First-principles data

Within rVV10, monoclinic C6H8N8O8 [#12] (P = 4.5 GPa) is found to have a conduction-band effective mass of 1.25 m₀.